Computed values

wurtzite zinc monoxide, N(O)–Liᵢ complex, charge 0, Cs symmetry, atom: the defect's N, with 4 Zn and 1 Li as neighbours by r²SCAN → on-site force constant along the stiffest axis (all other atoms fixed) 18.5 eV/Å², second-largest eigenvalue of the single-atom Hessian (all other atoms frozen) 17.8 eV/Å², on-site IFC (softest axis, other atoms fixed) 16.6 eV/Å²
amorphous mixed oxide of indium, gallium and zinc in the atomic proportions 3:2:1, In atom (neighbours O at 2.14, 2.15, 2.16, 2.20, 2.45 and 2.51 Å; nearest metal In at 3.17 Å; 2.19 Å from the defect) at an O vacancy (charge +2; the missing O was bonded to 2 In, 1 Ga and 1 Zn; nearest metals Ga at 2.0 Å, In at 2.1 Å, Zn at 2.2 Å, In at 2.2 Å and In at 3.4 Å) by r2SCAN ΔSCF (remark: not checked against measurements; a learned potential made the glass; without the cell's charged background, about 0.2 eV higher per unit of positive charge) → In 3d BE shift vs. mean In BE of the defect-free film 0.35 eV
adsorbate-free Ru(0001), O atom (bonded to C and Si) of intact adsorbed (3-aminopropyl)triethoxysilane, adsorbate coverage of 0.63 per nm² by RPBE ΔSCF on r2SCAN+rVV10 geometries (remark: its lab check passed, but had no case like this; the hole is probably overscreened in this small cell; a charge-transfer final state, so the main line may lie higher) → O 1s BE (vs. EF, one-point calibration to experiment) 533.24 eV
substitutional carbon (C_Hf) near the interface in an amorphous HfO₂-on-SiO₂ stack, both layers amorphous, layer: amorphous SiO₂, distance from interface 2: 0.1 Å, bonded atoms: 7 O by r²SCAN (remark: one site in one model; a metastable level in HSE06; includes a wider rearrangement of the stack; involves a charge at which the stack's own anions bond to each other; not converged with the cell's size; its depth differs with its charge; the same calculation in HSE06 missed its lab check) → defect level (+2/+1) above EV of a-HfO₂ 0.40 eV